Simulation summary

r2SCAN run on Nd3NiAlS7 in P6_3, at 600 K finished: frequency at which the normalised accumulated lattice thermal conductivity for 100 nm crystallites reaches 50% = 39 1/cm, frequency at which the normalised accumulated lattice thermal conductivity for 100 nm crystallites reaches 90% = 101 1/cm
r2SCAN run on LaSeF in P6_3/mmc, at 600 K finished: frequency at which the normalised accumulated lattice thermal conductivity for 100 nm crystallites reaches 50% = 79 1/cm, frequency at which the normalised accumulated lattice thermal conductivity for 100 nm crystallites reaches 90% = 136 1/cm
r2SCAN run on SrMgO2 in Pnma, at 300 K finished: frequency at which the normalised accumulated lattice thermal conductivity for 100 nm crystallites reaches 50% = 106 1/cm, frequency at which the normalised accumulated lattice thermal conductivity for 100 nm crystallites reaches 90% = 366 1/cm
r2SCAN run on TiMnIrSn in F-43m, at 300 K finished: frequency at which the normalised accumulated lattice thermal conductivity for 100 nm crystallites reaches 50% = 46 1/cm, frequency at which the normalised accumulated lattice thermal conductivity for 100 nm crystallites reaches 90% = 149 1/cm
r2SCAN+U run on ramsdellite MnO2 in Pnma, at 300 K finished: frequency at which the normalised accumulated lattice thermal conductivity for 100 nm crystallites reaches 50% = 173 1/cm, frequency at which the normalised accumulated lattice thermal conductivity for 100 nm crystallites reaches 90% = 333 1/cm
r2SCAN run on CuGeON in Pmc2_1, at 300 K finished: frequency at which the normalised accumulated lattice thermal conductivity for 100 nm crystallites reaches 50% = 98 1/cm, frequency at which the normalised accumulated lattice thermal conductivity for 100 nm crystallites reaches 90% = 251 1/cm
r2SCAN+U run on LaUO2Cl2 in P4mm, at 300 K finished: frequency at which the normalised accumulated lattice thermal conductivity for 100 nm crystallites reaches 50% = 76 1/cm, frequency at which the normalised accumulated lattice thermal conductivity for 100 nm crystallites reaches 90% = 361 1/cm
r2SCAN+rVV10 run on K4Na2SbAs in P-6m2, at 300 K finished: frequency at which the normalised accumulated lattice thermal conductivity for 100 nm crystallites reaches 50% = 43 1/cm, frequency at which the normalised accumulated lattice thermal conductivity for 100 nm crystallites reaches 90% = 99 1/cm
r2SCAN+rVV10 run on Bi2OSe2 in Cmc2_1, at 300 K finished: frequency at which the normalised accumulated lattice thermal conductivity for 100 nm crystallites reaches 50% = 33 1/cm, frequency at which the normalised accumulated lattice thermal conductivity for 100 nm crystallites reaches 90% = 135 1/cm
r2SCAN run on Ba2GeS3F2 in Pnma, at 300 K finished: frequency at which the normalised accumulated lattice thermal conductivity for 100 nm crystallites reaches 50% = 50 1/cm, frequency at which the normalised accumulated lattice thermal conductivity for 100 nm crystallites reaches 90% = 190 1/cm
r2SCAN run on CeAgGe in P63mc, at 300 K finished: frequency at which the normalised accumulated lattice thermal conductivity for 100 nm crystallites reaches 50% = 55 1/cm, frequency at which the normalised accumulated lattice thermal conductivity for 100 nm crystallites reaches 90% = 108 1/cm
r2SCAN run on Hf2TiNi2Rh2As4 in Pm, at 600 K finished: frequency at which the normalised accumulated lattice thermal conductivity for 100 nm crystallites reaches 50% = 54 1/cm, frequency at which the normalised accumulated lattice thermal conductivity for 100 nm crystallites reaches 90% = 97 1/cm
r2SCAN run on Na3RuO4 in C2/m, at 300 K finished: frequency at which the normalised accumulated lattice thermal conductivity for 100 nm crystallites reaches 50% = 71 1/cm, frequency at which the normalised accumulated lattice thermal conductivity for 100 nm crystallites reaches 90% = 250 1/cm
r2SCAN+U run on MnSc2SnO6 in R3, at 600 K finished: frequency at which the normalised accumulated lattice thermal conductivity for 100 nm crystallites reaches 50% = 84 1/cm, frequency at which the normalised accumulated lattice thermal conductivity for 100 nm crystallites reaches 90% = 221 1/cm
r2SCAN run on Li2ZnW2O8 in P-1, at 300 K finished: frequency at which the normalised accumulated lattice thermal conductivity for 100 nm crystallites reaches 50% = 72 1/cm, frequency at which the normalised accumulated lattice thermal conductivity for 100 nm crystallites reaches 90% = 364 1/cm
r2SCAN run on Y3SbO7 in P-1, at 600 K finished: frequency at which the normalised accumulated lattice thermal conductivity for 100 nm crystallites reaches 50% = 71 1/cm, frequency at which the normalised accumulated lattice thermal conductivity for 100 nm crystallites reaches 90% = 393 1/cm
r2SCAN run on BeGeAsP in I2_12_12_1, at 300 K finished: frequency at which the normalised accumulated lattice thermal conductivity for 100 nm crystallites reaches 50% = 90 1/cm, frequency at which the normalised accumulated lattice thermal conductivity for 100 nm crystallites reaches 90% = 169 1/cm
r2SCAN run on Ga2(SeO4)3 in R-3, at 300 K finished: frequency at which the normalised accumulated lattice thermal conductivity for 100 nm crystallites reaches 50% = 51 1/cm, frequency at which the normalised accumulated lattice thermal conductivity for 100 nm crystallites reaches 90% = 193 1/cm
r2SCAN run on SrMnAsF in P4/nmm, at 300 K finished: frequency at which the normalised accumulated lattice thermal conductivity for 100 nm crystallites reaches 50% = 80 1/cm, frequency at which the normalised accumulated lattice thermal conductivity for 100 nm crystallites reaches 90% = 191 1/cm
r2SCAN+rVV10 run on Ba3LaScS6 in R-3c, at 300 K finished: frequency at which the normalised accumulated lattice thermal conductivity for 100 nm crystallites reaches 50% = 48 1/cm, frequency at which the normalised accumulated lattice thermal conductivity for 100 nm crystallites reaches 90% = 165 1/cm
r2SCAN+rVV10 run on ZrTe5 in Cmcm, at 300 K finished: frequency at which the normalised accumulated lattice thermal conductivity for 100 nm crystallites reaches 50% = 43 1/cm, frequency at which the normalised accumulated lattice thermal conductivity for 100 nm crystallites reaches 90% = 105 1/cm
r2SCAN run on Ba3SrMg4F16 in Cm, at 300 K finished: frequency at which the normalised accumulated lattice thermal conductivity for 100 nm crystallites reaches 50% = 51 1/cm, frequency at which the normalised accumulated lattice thermal conductivity for 100 nm crystallites reaches 90% = 323 1/cm
r2SCAN+U run on Sr4CrMoO8 in C2/m, at 300 K finished: frequency at which the normalised accumulated lattice thermal conductivity for 100 nm crystallites reaches 50% = 92 1/cm, frequency at which the normalised accumulated lattice thermal conductivity for 100 nm crystallites reaches 90% = 379 1/cm
r2SCAN+rVV10 run on AuAlSe2 in Ibam, at 300 K finished: frequency at which the normalised accumulated lattice thermal conductivity for 100 nm crystallites reaches 50% = 58 1/cm, frequency at which the normalised accumulated lattice thermal conductivity for 100 nm crystallites reaches 90% = 291 1/cm